Computed values

We ran DFT-HSE06 on a neutral aluminum antisite on the indium site (Al_In) in In₂Al₂P₃As (Fmm2, orthorhombic) (32 atoms per supercell, pure elements as reference) (remark: doubtful: it includes the strain energy of another functional's geometry) and found that its defect formation enthalpy ΔHf is -0.7 eV.

When a cobalt substitutional on bismuth (Co_Bi) in tetragonal zircon bismuth vanadate (1-in-8 replacement) is calculated with PBEsol+DMFT, the largest screened d-shell local moment in the paramagnetic phase is 3.759 μB and the instantaneous d-shell moment (maximum over sites) is 3.791 μB.

We ran DFT (LDA) on the (100) face of UAsS (P4/nmm, tetragonal) (film thickness 5.7 Å) and found that its WF is 3.9 eV.

We ran PBEsol+DMFT on intermetallic Fe₄RhPt (F-43m, cubic) and found that its largest screened d-shell local moment in the paramagnetic phase is 2.047 μB and its instantaneous d-shell moment (maximum over sites) is 2.501 μB.

When the (110) face of intermetallic TaMn₅Al₄ (P4/mmm, tetragonal) (film thickness 8.4 Å) is calculated with DFT-r2SCAN, the WF is 4.6 eV.

When the (100) face of intermetallic Hf₃AuGa₃ (C2/m, monoclinic) (film thickness 9.6 Å) is calculated with PET-OMat-S (machine-learned potential), the surface energy per unit area is 1.5 J m-2.

We ran PET-MAD-S 1.6 (machine-learned potential) on intermetallic Ta₅W₄Pd (P4/mmm, tetragonal) (remark: without LO-TO splitting) and found that its maximum zone-center phonon frequency (no LO-TO splitting) is 177 cm⁻¹.

We ran DFT-r2SCAN on a neutral hafnium antisite on the bismuth site (Hf_Bi) in intermetallic Hf₃Zr₃ZnBi₂ (P31m, trigonal) (supercell of 27 atoms) and found that its average outward breathing displacement of the defect's nearest neighbours is -0.025 angstrom and its maximum change in position of a host atom is 0.076 angstrom.